DFT results

When Y replacing Hf in the TiN(001)/m-HfO2(010)/TiN(001) stack with 7.5 additional O per square nanometre (in monoclinic HfO2, 3.1 Å from the outermost electrode layer at interface 1, site with 7 O nearest neighbours, areal density 9.4×10¹³ cm⁻²) is calculated with DFT (PBEsol) (remark: one site in one model), the number of Bader electrons that the electrode gains from the defect is -0.29 and the Bader charge of the Y atom is 2.15 e.

When a Mo atom (bonded to 2 O and 2 Cl, and to O of the surface) of intact adsorbed MoO2Cl2 on aminated monoclinic HfO2(001) slab with 3.8 NH2 and 3.8 OH per nm², both in bridge sites (coverage 0.95 × 10¹⁴ cm⁻²) is calculated with HSE06 ΔSCF on r2SCAN+rVV10 geometries (remark: not checked against measurements; the surface is metastable, as it has a lower form; less sure, as electrons probably drifted into a level that the hole pulls down; less sure for a transition metal in a compound), the core-level Mo 3d5/2 binding-energy shift (relative to Mo bonded to 2 O and 2 Cl in gaseous MoO2Cl2) is -2.65 eV.